With HSE06, we obtain for Cu<sub>2</sub>Al<sub>6</sub>O<sub>17</sub>B<sub>4</sub> [Cm] a density of 3.16 g/cm³ and an energy above competing phases of 9 meV/atom.
With r²SCAN+D4, we obtain for CF<sub>4</sub> [C2/c] a density of 2.32 g/cm³ and an energy above competing phases of -1146 meV/atom.
With r2SCAN, we obtain for Ga<sub>4</sub>Mn [Pnnm] a density of 6.09 g/cm³, an energy above competing phases of 109 meV/atom, a cohesive energy of 2.95 eV/atom and a states at Fermi level of 0.27 per eV per atom.
With r2SCAN, we obtain for Ga<sub>3</sub>Mn<sub>2</sub> [P4/m] a density of 7.33 g/cm³, an energy above competing phases of 29 meV/atom, a cohesive energy of 3.17 eV/atom and a states at Fermi level of 0.30 per eV per atom.
Calculations on α-As with rev-vdW-DF2 yield a density of 5.60 g/cm³, an energy above competing phases of 0 meV/atom and a states at Fermi level of 0.09 per eV per atom. In experiments on As (R-3m), the density is 5.72 g/cm³ (grey metallic (rhombohedral)).
With r2SCAN, we obtain for Y3Fe4Al2 [P-1] a density of 5.60 g/cm³, an energy above competing phases of 54 meV/atom, a cohesive energy of 4.41 eV/atom and a states at Fermi level of 0.68 per eV per atom.
Calculations on Cu<sub>2</sub>MgP<sub>2</sub>O<sub>8</sub> [P-1] with r²SCAN+U yield a density of 4.06 g/cm³ and an energy above competing phases of 33 meV/atom.
With r2SCAN, we obtain for ScMnSi [P-62m] a density of 4.30 g/cm³, an energy above competing phases of 8 meV/atom, a cohesive energy of 4.65 eV/atom and a states at Fermi level of 0.56 per eV per atom. In experiments on it, the density is 4.44 g/cm³ (Fe2P type, X-ray density, X-ray diffraction).
Calculations on β-Mg<sub>24</sub>Y<sub>5</sub> with r2SCAN yield a density of 2.39 g/cm³, an energy above competing phases of 10 meV/atom, a cohesive energy of 2.19 eV/atom and a states at Fermi level of 0.62 per eV per atom.
With r2SCAN, we obtain for RuLuGe<sub>2</sub> [Pbam] a density of 10.21 g/cm³, an energy above competing phases of -25 meV/atom, a cohesive energy of 5.27 eV/atom and a states at Fermi level of 0.39 per eV per atom.
With PBEsol, we obtain for Ga<sub>3</sub>Nb<sub>5</sub> [I4/mcm] a density of 8.50 g/cm³ and a states at Fermi level of 0.59 per eV per atom.
With r2SCAN, we obtain for Al<sub>2</sub>SiTe [I-42d] a density of 3.29 g/cm³, an energy above competing phases of 37 meV/atom and a cohesive energy of 3.73 eV/atom.